| compound | symmetry | system | functional | remark | eQV_zz/h at the ¹⁷O nucleus [MHz] | net spin within the atom's Voronoi cell [electrons] |
|---|---|---|---|---|---|---|
| monoclinic HfO2 | P21/c | Ti on Hf's site next to interstitial H, charge 0, spin 1/2, about C1 symmetry, nucleus: O with 1 H at 1.80 Å, 2 Hf at 2.05 to 2.11 Å and 1 Ti at 2.09 Å, 2.09 Å from the atom with the most spin | r2SCAN on HSE06 geometries | - | -0.97 | 0.012 |
| low quartz (silica) | - | N at the O position next to a H interstitial defect, charge -1, spin 1/2, about C1 symmetry, nucleus: O with 2 Si at 1.60 to 1.68 Å, 2.73 Å from the atom with the most spin | r2SCAN on HSE06 geometries | this charge is never the stable one | -4.73 | 0.091 |